| formula | symmetry | method | result |
|---|---|---|---|
| Eu3Pt7B2 | R-3m | GGA-PBE | elastic shear modulus 63.1 GPa; Young modulus 165 GPa |
| LuGa(BO3)2 | R-3 | GGA-PBE | D_calc 5.90 g/cm3; energy above the lowest-energy combination of other phases 1 meV per atom; cohesive energy Ec 6.38 eV atom⁻¹ |